DFT results

crystal, space group, case, theory, result
Cu2S, P43212, neutral Cu vacancy, r²SCAN, change of the net moment by a vacancy 0.00 μB
ZnSnBi2, I-42d, neutral Zn vacancy, r²SCAN, change of the net moment by a vacancy 0.00 μB
double perovskite La2NiTiO6, -, -, r2SCAN+U, free energy of adsorbed OH 0.48 eV; overpotential of oxygen evolution 0.82 V; free energy of the step from OH to O 2.05 eV
orthorhombic Ca2BiO2(AsO4), Cmc21, -, r²SCAN, flatness of the equilibrium shape 1.15; mean surface energy of the equilibrium shape 0.74 J/m²
rhombohedral Y7In8VTe16, R-3m, -, HSEsol, density 5.93 g/cm³; energy above competing phases 46 meV/atom
rhombohedral SbAsTeSe2, R3m, -, rev-vdW-DF2, volume 26.7 Å³ per atom
tetragonal ScGeO(100) slab, P4/nmm, -, r²SCAN, work function 3.78 eV
triclinic Li9V5Si2O16, P-1, -, r2SCAN+U, shear modulus 84 GPa; Young's modulus 207 GPa
ZrMo2Al4, I4/mmm, (101) surface, the study of adsorption in HSE06+D4 (starting from r2SCAN's structures), adsorption energy of H by HSE06+D4 -0.66 eV; adsorption energy of S by HSE06+D4 -2.36 eV; adsorption energy of H less that of S by HSE06+D4 1.70 eV
Cd3SiO5, P4/nmm, -, HSE06, net magnetic moment 0.00 μB per atom
orthorhombic lithium orthozirconate (Li4ZrO4), Cmcm, -, DD-r2SCANH with spin-orbit coupling, theoretical band gap 7.83 eV
In6MoO12, R-3, -, HSE06, volume 12.2 Å³ per atom
Ti5NbC3, C2/m, -, r²SCAN, density 5.09 g/cm³; energy above competing phases 57 meV/atom; cohesive energy 6.55 eV/atom; states at Fermi level 0.73 per eV per atom
tetragonal Dy2SnSe, I41/amd, -, r²SCAN, formation energy -1.47 eV per atom
monoclinic Ga2Si2O7(110) slab, C2/c, -, r²SCAN, surface energy 0.88 J/m²
orthorhombic zirconium diantimonide (ZrSb2), Pnma, -, r²SCAN, bulk modulus 91 GPa
hexagonal scandium(III) selenite (Sc2(SeO3)3), P63/m, -, r2SCAN+rVV10, hole self-trapping energy 0.746 eV; depth of the self-trapped hole's level 1.95 eV
MgNiGa2Cr2O8, C2, -, r2SCAN+U, volume 10.1 Å³ per atom
orthorhombic Sc2Au(112) slab, Pnma, -, r²SCAN, work function 3.64 eV
orthorhombic calcium hafnium oxide, Pnma, -, G0W0 with spin-orbit coupling, theoretical band gap 6.81 eV
YNiGa, Pnma, -, r²SCAN, volume 17.8 Å³ per atom
tetragonal Cu2CdO4(211) slab, I41/a, -, the study of adsorption in HSE06+D4 (starting from r2SCAN's structures), adsorption energy of OH by HSE06+D4 -0.68 eV
monoclinic FeAl31Bi16P16, C2, -, r2SCAN+rVV10, net magnetic moment 0.00 μB per atom
trigonal Ba24Hf5WO36, P-3, -, r²SCAN, bulk modulus 84 GPa
monoclinic CuAlTeSe, Cc, -, r²SCAN, density 5.06 g/cm³; energy above competing phases 16 meV/atom; cohesive energy 3.64 eV/atom
orthorhombic Cu16Cd7CoSn8Te16S16, Fmm2, -, r2SCAN+rVV10, net magnetic moment 0.00 μB per atom
CaAl2Si2-type BaCd2As2, -, -, HSE06 with spin-orbit coupling, excess of the least direct gap over the band gap by HSE06 with spin-orbit coupling 0.00 eV; narrowing of HSE06's band gap by spin-orbit coupling 0.11 eV
orthorhombic YWO4, Cmmm, -, r2SCAN+U, volume 13.1 Å³ per atom
monoclinic Ti3V5O16, Cm, -, r2SCAN+U, volume 10.9 Å³ per atom
orthorhombic Sm2Ir2Ga(103) slab, Immm, -, r²SCAN, surface energy 1.34 J/m²
Zr2CoNi6, C2/m, -, r²SCAN, shear modulus 75 GPa; Young's modulus 199 GPa
Zr8N7, C2/m, -, r²SCAN, elongation of the equilibrium shape 1; flatness of the equilibrium shape 1.01; share of the equilibrium shape on its main form of face 63 %; mean surface energy of the equilibrium shape 1.65 J/m²; formation energy of a 5 nm particle -1.643 eV per atom; sphericity of the equilibrium shape 0.82